We ran r2SCAN+rVV10 on a loss peak (mostly the antisymmetric deformation of CH3 bonded to N) in the infrared difference spectrum (after less before, reacting groups only, field normal to the surface, 20 cm-1 line width) of the step NMe2* → MeN=CH2* + H* (earlier: NMe2 is adsorbed alone) on pristine Ru(0001) slab (1.0 nm² supercell) (remark: such values missed their lab check in r2SCAN+rVV10; the product may have lower forms) and found that its harmonic frequency is 1491 1/cm. When the band of the antisymmetric C-H stretch of CH3 bonded to N (2 modes per cell) at the reacting site after the step O-HfCl3* + Me2NNH2 → O-HfCl2(NHNMe2)* + HCl (earlier: HfCl4 binds at O-H and loses Cl as HCl) on α-cristobalite SiO2(101) slab bearing 4.9 single silanols (≡Si-OH) per square nanometer of surface (1.6 nm² supercell) is calculated with rev-vdW-DF2 (remark: such values missed their lab check in r2SCAN+rVV10; the product may have lower forms), the intensity-weighted harmonic frequency ΣI_iω_i/ΣI_i is 3066 1/cm. We ran DFT (PBEsol) on the band of the C-H stretch of CH bonded to two C and three Mo (the lower in wavenumber of 2 such; one mode per cell) at the reacting site after the step Pt(MeCp)Me3 → Pt(MeCp)Me2* + Me* on pristine Mo(110) slab (1.1 nm² supercell) (remark: such values missed their lab check in r2SCAN+rVV10; other bonds also changed, which the equation doesn't show; the product may have lower forms) and found that its harmonic frequency is 2809 1/cm. We ran DFT (PBEsol) on the band of the Ge-S stretch of S bonded to Ge and Hf (mixed with the Hf-S stretch of S bonded to Ge and Hf; one mode per cell) at the reacting site after the step S-H* + Hf(NMe2)4 → S-Hf(NMe2)3* + HNMe2 on (SH + H)/Ge(100)-(2×1) with one pair on every dimer and all pairs oriented alike along the row (1.3 nm² supercell) (remark: the product may have lower forms) and found that its harmonic frequency is 394 1/cm. When Ti(Hf)-H(i) in monoclinic hafnium oxide in No. 14 (charge 0, C1 symmetry, local vibrational mode: the highest of 3, mainly a stretch of O-H) is calculated with RPBE at r2SCAN's lattice (remark: rough, as the stretch pulls hard on its neighbours), the harmonic vibrational frequency is 3254 1/cm. When the band of the rock of CH3 bonded to Si (the 3rd highest in wavenumber of 3 such; one mode per cell) at the reacting site after the step O-H* + SiMe3(NMe2) → O-SiMe3* + HNMe2 on OH-terminated wurtzite ZnO(0001) (5.6 bridging OH nm⁻²) (1.1 nm² supercell) is calculated with DFT (PBEsol) (remark: such values missed their lab check in r2SCAN+rVV10; the slab has an unscreened polarization field; the product may have lower forms), the harmonic frequency is 624 1/cm. When the band of the umbrella of CH3 bonded to N (mixed with the antisymmetric deformation of CH3 bonded to N; 6 modes per cell) at the reacting site after the step HfCp(NMe2)3 → Hf(C5H5)(NMe2)2* + NMe2* on p(2×2) asymmetric-dimer phase of bare Si(100) (1.2 nm² supercell) is calculated with rev-vdW-DF2 (remark: the product may have lower forms), the intensity-weighted harmonic frequency ΣI_iω_i/ΣI_i is 1375 1/cm. When the band of the bend of OH bonded to Ga and In (the lower in wavenumber of 2 such; one mode per cell) at the reacting site after the step O-SiH2(NHtBu)* + H2O → O-SiH2(OH)* + tBuNH2 (earlier: SiH2(NHtBu)2 binds at O-H and loses NHtBu as tBuNH2) on amorphous InGaZnO4 with 6.9 OH per nm² (1.2 nm² cell) is calculated with DFT (PBEsol) (remark: such values missed their lab check in r2SCAN+rVV10; one small patch, and a learned potential made the glass; the product may have lower forms), the harmonic frequency is 488 1/cm. We ran PBEsol at r2SCAN's lattice on O(P)-V(In) in indium phosphide (charge -2, C3v symmetry, local vibrational mode: the 2nd highest of 2, in a phonon gap) (remark: its lab check passed, but had no case like this; the cell may be too small) and found that its harmonic vibrational frequency (64-site supercell, single k-point) is 201 1/cm. When the band of the rock of CH3 bonded to O (2 modes per cell) at the reacting site before the step OMe* + H* → MeOH (earlier: MeOH dissociates at a bond to H) on pristine Ir(111) slab (1.0 nm² supercell) is calculated with rev-vdW-DF2 (remark: such values missed their lab check in r2SCAN+rVV10), the intensity-weighted harmonic frequency ΣI_iω_i/ΣI_i is 1096 1/cm. When the band of the wag of SH2 bonded to Zn (the lower in wavenumber of 2 such; one mode per cell) at the reacting site before the step S-H* + MoO2Cl2 → S-MoO2Cl* + HCl on zinc-blende ZnS(110) with 1 ML of H2S (one per surface Zn), one-third dissociated into SH and H (1.2 nm² supercell) is calculated with rev-vdW-DF2, the harmonic frequency is 524 1/cm. We ran DFT (PBEsol) on the band of the Hf-N stretch of NH2 bonded to Hf (the lower in wavenumber of 2 such; one mode per cell) at the reacting site before the step N-HfCl(NH2)2* + NH3 → N-Hf(NH2)3* + HCl (earlier: HfCl4 binds at N-H and loses Cl as HCl, then NH3 replaces the grafted group's Cl with NH2, releasing HCl (twice)) on (0001) face of beta-Si3N4 carrying 6.0 NH2 sites and 6.0 NH sites per nm² (1.5 nm² supercell) (remark: such values missed their lab check in r2SCAN+rVV10; less sure, as it couples to atoms that were held) and found that its harmonic frequency is 470 1/cm.